Simulation summary

LC-ωPBE-D3(BJ)/SMD//B3LYP-D4 run on the aqueous cleavage of the Si-O bond of Si(OH)3-OH by acetic acid, 3 further explicit waters, etchant at 1 mol/L, associative path (remark: this method missed its lab check; the change with temperature is unreliable) finished: per-bond log10 TST rate (rate in s⁻¹) for 1 M etchant at T = 80 °C = 1.2
r2SCAN with spin–orbit coupling run on CaAuIn (Pnma), r2SCAN structure, axes b < a < c finished: G/A (ballistic) across (001) = 0.319 ×10¹⁵ S/m², G/A (ballistic) across (100) = 0.238 ×10¹⁵ S/m², G/A (ballistic) across (010) = 0.381 ×10¹⁵ S/m², G/A (ballistic) across (110) = 0.352 ×10¹⁵ S/m², G/A (ballistic) across (101) = 0.295 ×10¹⁵ S/m², G/A (ballistic) across (011) = 0.377 ×10¹⁵ S/m²
r2SCAN-D4//PBE0-D3(BJ) run on gas-phase reaction Ta(iBu)Cl4 → TaHCl4 + Me2C=CH2 (remark: not checked against measurements) finished: ΔH_298K for the reaction = 102.5 kJ mol⁻¹
PBEsol ΔSCF on r2SCAN+rVV10 geometries run on hydroxylated (-111) surface of monoclinic HfO2 with 2.3 terminal and 2.3 bridging OH groups per nm², Si atom (in C5H13O2Si; bonded to 2 O and C, and to 2 O of the surface) of the adsorbed product of the step O-H* + Si(nPr)(OMe)3 → O-Si(nPr)(OMe)2* + MeOH, at a coverage of 0.76/nm² (remark: not checked against measurements; the product may have lower forms) finished: core-level Si 2p3/2 binding-energy shift (relative to Si bonded to 3 O and C in gaseous Si(nPr)(OMe)3) = -0.42 eV
r2SCAN+rVV10 run on PSG with a 1:8 P:Si atomic ratio (modeled as Si32P4O74), reaction Si-O + H2O → Si-OH + H-O of one molecule with one Si-O bond, for one representative 1.62 Å Si–O bond, attacked Si coordinated by 4 O, leaving O by 2 Si, Si–O–Si angle 137° (remark: not checked against measurements; the glass is a bond-switching model; includes a lasting rearrangement of the glass) finished: pre-reaction complex (PRC) formation energy from the free gas molecule and the empty glass host = -0.49 eV
LAK run on Lu-Pd-In compound LuPdIn (P-62m), r2SCAN-relaxed structure finished: average Fermi velocity = 5.50 ×10⁵ m/s
RPBE run on S at the Rh/TaN coincidence phase boundary, (111) plane of Rh against the N-terminated (0001) plane of WC-type TaN, 1.00 nm² of interface per solute atom, surface cell ratio 16:13, relative rotation 13.9°, residual TaN strain 1.5% / 1.5% (remark: the same calculation in r2SCAN missed its lab check; an idealized interface, with no sites tried inside the TaN; the fracture surfaces are metastable) finished: change in ideal work of separation per segregant atom, Rice-Wang thermodynamic model, segregant on the TaN fracture surface (negative if embrittling) = -1.19 eV
HSE06 on r2SCAN geometries run on amorphous In-Ga-Zn-O (In:Ga:Zn = 2:1:3), Zn atom (bonded to 4 O; 3.48 Å from the defect) (the lower in coupling of 2 such) at an O vacancy (charge 0; the missing O was bonded to 2 In and 1 Zn; nearest metals Zn at 1.7 Å, In at 1.9 Å, In at 2.1 Å, In at 3.3 Å and Zn at 3.5 Å) (remark: such values missed their lab check; a learned potential made the glass; it may ionize in a larger cell) finished: ⁶⁷Zn quadrupole coupling constant (C_Q) = -15.2 MHz
PBEsol on HSE06 geometries run on nitrided SiO2 on Si0.75Ge0.25(110) strained to Si, model's 14 Si atoms bonded to three Si and one O in the Si0.75Ge0.25 in a stack (remark: atoms' shifts narrowly missed their lab check; one small model of the interface; the frozen core made Si's shifts 12% too large in test molecules) finished: mean initial-state Si 2p binding energy shift relative to the average in the Si0.75Ge0.25 interior = 0.27 eV, min ΔEB(Si 2p, initial state) relative to the Si0.75Ge0.25 interior mean = -0.09 eV, highest initial-state Si 2p core-level shift with respect to the mean in the Si0.75Ge0.25 interior = 0.46 eV
ωB97M-V//ωB97X-D3(BJ) run on gas-phase ion-pair formation e⁻ + BH3(thf) → BH2(thf)⁺ + H⁻ + e⁻, thf: tetrahydrofuran (remark: not checked against measurements) finished: 0 K thermochemical threshold energy = 8.18 eV
optB88-vdW//rev-vdW-DF2 run on reaction 17/4 IrSi(s) + Ir(Me-amd)(CO)2(g) → 7/4 Ir3Si(s) + 1/2 Si3N4(s) + SiO2(s) + 15/4 C(s) + 9/4 CH4(g), Me-amd: N,N'-dimethylacetamidinate (remark: this method missed its lab check, putting depositions too far uphill) finished: reaction energy from total electronic energies = -9.03 eV, thermodynamic driving force as ΔG of reaction at 200 °C, each gas at 1 bar = -8.93 eV, thermodynamic driving force as ΔG of reaction at 300 °C, each gas at 1 bar = -8.88 eV, thermodynamic driving force as ΔG of reaction at 400 °C, each gas at 1 bar = -8.83 eV
ωB97M-V//ωB97X-D3(BJ) run on the gas-phase dissociation SiH2I2⁺ (rearranged) → SiHI2⁺ + H (remark: not checked against measurements) finished: dissociation energy at 0 K = 1.74 eV
transition-state theory on rev-vdW-DF2//r2SCAN+rVV10 run on clean (100) surface of TiN, reaction HfCl3* → HfCl2* + Cl* (further dissociation; following HfCl4 → HfCl3* + Cl*; the grafted Hf is bonded to one N of the surface), 1.16 nm² slab cell (remark: not checked against measurements; a lower path may exist; its electronic state is in doubt) finished: base-10 logarithm of the barrier-crossing rate constant in s⁻¹ at 100 °C = -2.5, base-10 logarithm of the barrier-crossing rate constant in s⁻¹ at 200 °C = 0.6, base-10 logarithm of the barrier-crossing rate constant in s⁻¹ at 300 °C = 2.7, base-10 logarithm of the barrier-crossing rate constant in s⁻¹ at 400 °C = 4.1
LAK on r2SCAN geometries run on InGaZnO4 in the amorphous phase, Zn atom (bonded to 5 O; 2.91 Å from the defect) at interstitial H (charge -1; as a hydroxyl; nearest metals Ga at 2.7 Å, In at 2.8 Å, In at 2.8 Å, Zn at 2.9 Å and In at 2.9 Å) (remark: such values missed their lab check; a learned potential made the glass; it may ionize in a larger cell; metals trap two of the electrons, and in HSE06 such forms are almost never as stable as charge +1) finished: ⁶⁷Zn quadrupole coupling constant (C_Q) = -24.6 MHz
r2SCAN run on O on As's site with added H near the interface of Al2O3 on As-terminated In0.5Ga0.5As(001), 4.4 Å beneath the top (001) surface of In0.5Ga0.5As, As-terminated, in contact with Al2O3, interface 1 (remark: one site in one model; not checked against measurements) finished: detachment energy of hydrogen as a free atom, with the charge state staying at +1 = 2.45 eV, detachment energy of hydrogen as a free atom, with the charge state staying at 0 = 2.98 eV, E_bind(H) (relative to the isolated atom, εF at the VBM of In0.5Ga0.5As, positive if exothermic) = 2.56 eV, energy cost of removing the bound H as a free atom with EF at mid-gap of In0.5Ga0.5As = 2.66 eV, H binding energy Eb (free-atom reference, positive if bound, EF at the In0.5Ga0.5As CBM) = 2.75 eV
RPBE on r2SCAN+rVV10 geometries run on single rhenium adatom on suspended monolayer WS2 (1H polytype) without defects (remark: the same calculation in r2SCAN+rVV10 missed its lab check; a second code binds it more weakly) finished: saddle-point energy for permeation relative to the free atom = 2.17 eV
B2GP-PLYP-D3(BJ)//ωB97X-D3(BJ) run on gas-phase dissociative electron attachment e⁻ + In(CH2Ph)Cl2 → In(CH2Ph)Cl⁻ + Cl (remark: not checked against measurements) finished: 0 K thermochemical threshold energy = 1.29 eV
PBEsol run on wurtzite GaN with 6.25% Mg and 2.08% Mo on the cation sublattice, zero external stress, random alloy modelled by one Ga44Mg3MoN48 SQS, no domain walls (remark: the same calculation in r2SCAN+rVV10 missed its lab check) finished: 33 component of the piezoelectric strain tensor d = 3.3 pm/V, 31 component of the piezoelectric strain tensor d = -1.7 pm/V, 15 component of the piezoelectric strain tensor d = -3.3 pm/V, d33,f of a substrate-clamped film along the c axis = 2.41 pm/V
HSE06 run on silicon dangling bond back-bonded to three silicon atoms near the interface of SiO2 with Si(001), 0.7 Å into the Si from interface 2, total charge 0, reaction: Si• + H2 → Si-H + H (remark: one path at one site in one model; the released atom ends up bonded, not free; an end point may not be fully relaxed; the path dips below its end; this method missed its lab check) finished: ΔE = E_final − E_initial = 0.12 eV
r2SCAN with HSE06 band edges run on 3C-SiC (F-43m), rhodium dopant on a carbon site (Rh_{C}), atoms exchanged with reservoirs of the pure elements (remark: not converged with the cell's size; not checked against measurements) finished: defect formation energy E^f for a mid-gap Fermi level = 3.02 eV, defect charge state q (EF at midgap) = 1 e
RPBE//rev-vdW-DF2 run on the reaction Al(N(CH3)2)2(dmap)* → Al(N(CH3)2)2* + dmap* on Al/Ni-terminated NiAl(110), dmap: 1-dimethylamino-2-propoxide (remark: this method puts whole depositions too far uphill) finished: reaction energy with each species adsorbed separately = 0.38 eV
rev-vdW-DF2 run on bond scission of adsorbed CH2CHCCH that gives CHCHCCH* and H* on rhodium (211) (remark: not checked against measurements) finished: reaction energy with each species adsorbed separately = -0.03 eV
transition-state theory with Eckart tunneling on r2SCAN-D4//ωB97X-D3(BJ) run on metathesis reaction Rh(CH2CHCH2)3 + Si2H6 → RhH(CH2CHCH2)2 + CH2CHCH2SiH2SiH3 in the gas phase (remark: not checked against measurements; part of the path wasn't followed, so the barrier may be higher) finished: log₁₀ of the rate coefficient in cm³ molecule⁻¹ s⁻¹ at 100 °C in the high-pressure limit = -29.0, log₁₀ of the rate coefficient in cm³ molecule⁻¹ s⁻¹ at 200 °C in the high-pressure limit = -26.0, log₁₀ of the rate coefficient in cm³ molecule⁻¹ s⁻¹ at 300 °C in the high-pressure limit = -24.0, log₁₀ of the rate coefficient in cm³ molecule⁻¹ s⁻¹ at 400 °C in the high-pressure limit = -22.6
r2SCAN+rVV10 run on single Cu atom on free-standing monolayer 1H-WS2 with a V_WS6 vacancy complex (one W and its six S neighbours missing) (remark: this method missed its lab check; the empty opening is metastable) finished: Eb at the lowest-energy site, relative to the free atom (positive = bound) = 5.35 eV, energy of the Cu atom at its global minimum site, bulk Cu as reference = -1.21 eV, energy at the most stable site relative to an adatom on the pristine sheet = -3.90 eV
one-shot HSE06 on r2SCAN+rVV10 orbitals and geometries run on unsupported (111) nanosheet comprising 5 cationic layers of orthorhombic Pca21-Hf0.5Zr0.5O2, polar c axis, layer-by-layer Hf/Zr ordering, coverage of 2 H2O on each face with 1 H⁺ relocated from the positive to the negative face, both per 45 Å² (remark: not checked against measurements) finished: γ_surf (mean of both faces, relative to the crystal and free H2O at 0 K) = 0.36 J/m^2, energy with respect to the bulk monoclinic (P21/c) phase and isolated H2O at 0 K = 169.1 meV per cation, energy of the parent bulk crystal relative to the bulk monoclinic (P21/c) phase = 66.1 meV per cation, reaction energy per cell of the bare film taking up H2O (negative when exothermic) = -5.280 eV
r2SCAN+rVV10 run on amorphous Ta2O5 with an areal OH density of 4.7 groups/nm², reaction O-H* + AlMe2(OiPr) → O-AlMe(OiPr)* + CH4 (first ligand exchange), 1.27 nm² slab cell (remark: not checked against measurements; one patch of a glass that a learned potential made) finished: ΔE_ads before reaction (negative if bound) = -2.57 eV, reaction energy with both reactants and products at infinite separation = -3.46 eV, ΔE_rxn from the separated reactants to the adsorbed products, prior to desorption = -3.72 eV, product desorption energy = 0.26 eV
B2GP-PLYP-D3(BJ)//ωB97X-D3(BJ) run on the gas-phase ion-pair formation e⁻ + SiCl2(py) → SiCl2⁻ + pyridine⁺ + e⁻, py: pyridine (remark: not checked against measurements) finished: 0 K thermochemical threshold energy = 9.04 eV
HSE06 run on Pca2_1 ZrO2:(Ga,Sc) with 6.25% Ga and 6.25% Sc on the cation sublattice and 3.12% charge-compensating V_O on the O sublattice, no applied stress, one SQS realization with cell contents Zr28Ga2Sc2O62 (remark: not checked against measurements; the polar phase is strongly distorted) finished: a-axis length = 5.257 Å, b-axis length = 5.064 Å, lattice constant c = 5.081 Å
rev-vdW-DF2//r2SCAN+rVV10 run on w-CoO(0001) with a bridging OH density of 5.7 × 10¹⁴ cm⁻² (Co native oxide model), full inhibitor layer of butanethiol (bound by BuSH + OH* → C4H9S* + H2O), 1.40 nm² supercell, coverage of 5.7 molecules/nm² (remark: r2SCAN+rVV10 missed its lab check on layers' densities and losses; this method nearly closes the oxide's gap) finished: reaction energy per molecule, averaged over the layer = -0.99 eV, reaction energy for returning the most weakly bound molecule to the layer = -1.03 eV
rev-vdW-DF2//r2SCAN+rVV10 run on CHF3 adsorbed at the bare (0001) face of β-Si3N4, adsorbed as the whole molecule, 0.67 per square nanometre (remark: not checked against measurements; the surface is metastable, as it has a lower form; at best metastable, as a reacted form is lower in r2SCAN+rVV10) finished: ΔE_ads (negative means binding) = -0.73 eV
ωB97M-V//r2SCAN+rVV10 with a CCSD(T) cluster correction run on otherwise H-covered Si(001)-2×1, with its top layer of Ge, reaction AsHC(CH3)3* → AsH2* + CH2C(CH3)2(g) (β-hydride elimination; the group's β H atom goes to the As atom that bore the alkyl) at the two atoms of one dimer (Ge-AsHC(CH3)3 and Ge-H), 2.36 nm² cell (remark: not checked against measurements) finished: reaction energy to the separated products = 1.19 eV, pre-desorption reaction energy (to adsorbed products) = 0.96 eV, product desorption energy = 0.23 eV
harmonic transition-state theory on RPBE//rev-vdW-DF2 run on bond scission of adsorbed CH2CH2I that gives C2H4* and I* on cobalt (0001) (remark: no saddle, as the path falls straight to the products; a reactant or product has no intact minimum) finished: log10 of the reverse rate coefficient in s⁻¹ per surface site at 300 °C, for unit coverages of the reacting species = -4.2